First-principles data

the reaction HCO* → CO* + H* on Mo/Si-terminated tetragonal MoSi2(110); optB88-vdW//rev-vdW-DF2 (remark: not checked against measurements); ΔE of reaction with adsorbates at infinite separation -0.19 eV
HfO2, recoiling O atom, monoclinic baddeleyite structure, axes a < b < c, β = 99°, bonded to 4 Hf, 192-atom cell at 0 K, kicked about 3° off [001], 50° from pointing at a bonded neighbour, on a line that passes 0.2 Å from the O atom 2.6 Å ahead, one trajectory after a recoil of 20.6 eV; r2SCAN (remark: not checked against measurements); stored energy E_stored of the displacement damage after structural relaxation 5.34 eV
the gas-phase protolysis TiBr4 + (CH3)3CNH2 → Ti((CH3)3CNH)Br3 + HBr; transition-state theory with Eckart tunneling on ωB97M-V//ωB97X-D3(BJ) (remark: this method missed its lab check on rates); log10(k∞/cm³ molecule⁻¹ s⁻¹) at 100 °C -21.9; log10(k∞/cm³ molecule⁻¹ s⁻¹) at 200 °C -20.4; log10(k∞/cm³ molecule⁻¹ s⁻¹) at 300 °C -19.5; log10(k∞/cm³ molecule⁻¹ s⁻¹) at 400 °C -18.7
Al(N(CH₃)₂)2(Me-amd)/IrAl(110) (Al/Ir-terminated), Me-amd: N,N'-dimethylacetamidinate; RPBE//rev-vdW-DF2 (remark: the same calculation in rev-vdW-DF2 missed its lab check); E_ads (negative if bound) -0.43 eV; energy of formation from Al(s), CH₄(g), NH₃(g) and H₂(g) 8.29 eV
gaseous PbOF2, name: difluorooxolead; ωB97X-D3(BJ); harmonic vibrational frequency of mode 1 of 6 (ascending order) 83 cm^-1; harmonic vibrational frequency of mode 2 of 6 (ascending order) 135 cm^-1; harmonic vibrational frequency of mode 3 of 6 (ascending order) 176 cm^-1; harmonic vibrational frequency of mode 4 of 6 (ascending order) 567 cm^-1; harmonic vibrational frequency of mode 5 of 6 (ascending order) 596 cm^-1; harmonic vibrational frequency of mode 6 of 6 (ascending order) 724 cm^-1
a-SiO₂ with a surface OH coverage of 4.1 per nm², reaction Mo(CO)6 → Mo(CO)5* + CO at a full inhibitor layer of butyl(dimethylamino)dimethylsilane (bound by SiMe2(nBu)(NMe2) + H* → SiC6H15* + C2H7N; 2.1 per nm²), slab cell with a surface area of 1.45 nm²; optB88-vdW//r²SCAN+rVV10 (remark: not checked against measurements; one patch of a glass that a learned potential made; the slab has a lower form); TS energy relative to separated reactants 1.02 eV; reaction barrier from the adsorbed state 1.63 eV; inhibitor-induced shift in transition-state energy (inhibited minus uninhibited surface, each at its best site) 0.88 eV; ΔEr for forming the adsorbed products from the non-interacting reactants 0.77 eV; reaction energy from the separated reactants to the separated products 0.77 eV
isolated Cu⁰–Hg⁰ atom pair, zero of energy at infinitely separated atoms, lowest electronic state obtained; scalar-relativistic PBE0 (remark: not checked against measurements); interaction energy at a separation of 1.4 Å 31.79 eV; interaction energy at a separation of 1.5 Å 20.20 eV; interaction energy at a separation of 1.6 Å 12.70 eV; interaction energy at a separation of 1.8 Å 4.694 eV; interaction energy at a separation of 2 Å 1.401 eV; interaction energy at a separation of 2.2 Å 0.125 eV
cleavage of the Hf–O bond by aqueous HF₂⁻ in the Hf(OH)₃-OHf(OH)₃ cluster model of HfO₂, no further explicit waters, etchant at 1 mol/L, a path on which the metal first binds the new group; ωB97M-V/SMD//B3LYP-D4 (remark: this method missed its lab check; a structure keeps a stray imaginary mode; includes the metal's uptake of water; the metal may hold too few waters; with so few waters the separated reactants lie too high, so the etchant seems too reactive; forms with a further bridge, which can be much lower, were left out); electronic energy of the third intermediate relative to the separated reactants (with the bond whole and a new group other than water on the metal) -186.3 kJ/mol
the aqueous cleavage of the Si-Si bond of Si(SiH3)F2-SiH3 (a cluster model of silicon) by HF with acetic acid, 3 further explicit waters, etchant at 1 mol/L, its parts already together, associative path; ωB97M-V/SMD//B3LYP-D4 (remark: this method missed its lab check); Gibbs free energy of association of the separated reactants into the reactant complex at 25 °C 15.8 kJ mol⁻¹; Gibbs energy change at 25 °C on going from the separated reactants to transition state 1 (Si-F formation accompanied by 2 H transfers) 21.1 kJ mol⁻¹; free-energy difference at 25 °C (first intermediate, an adduct, minus separated reactants) 7.5 kJ mol⁻¹; ΔG(separated reactants → Int2) at 25 °C, with the bond cleaved and a new substituent on the central atom 68.4 kJ mol⁻¹; Gibbs free energy of the product complex relative to the separated reactants at 25 °C -110.2 kJ mol⁻¹
wurtzite AlN (P63mc), vacancy on N's site, charge +1, no free-carrier scattering, 1e20 defects/cm³; PBEsol (partly with r²SCAN force constants) + T-matrix and Boltzmann transport (remark: the same calculation in r2SCAN missed its lab check on dopants that give free carriers; the defect's scattering is probably a little low; a lower structure may have been missed; this charge state may not be the stable one); ⟨τph-def⁻¹⟩ at 2 THz 0.43 ns⁻¹; ⟨τph-def⁻¹⟩ at 3 THz 2.5 ns⁻¹; ⟨τph-def⁻¹⟩ at 4 THz 13 ns⁻¹; ⟨τph-def⁻¹⟩ at 6 THz 120 ns⁻¹; ⟨τph-def⁻¹⟩ at 8 THz 99 ns⁻¹; ⟨τph-def⁻¹⟩ at 12 THz 95 ns⁻¹
bare W(110) surface, full inhibitor layer of HCOOH (bound by HCOOH → CHO2* + ½ H2), 1.48 nm² surface unit cell, packing density 7.4 molecules/nm²; r²SCAN+rVV10 (remark: the full layer is bonded otherwise than a lone molecule); work function 3.64 eV
gas-phase reaction W(OEt)6 → WH(OEt)5 + MeCHO; PBE0-D3(BJ); absolute value of the TS imaginary frequency 226 cm^-1; breaking C-H bond length in the transition state 1.595 Å; breaking W-O bond length in the transition state 2.785 Å; transition-state W-H bond length (bond being formed) 1.771 Å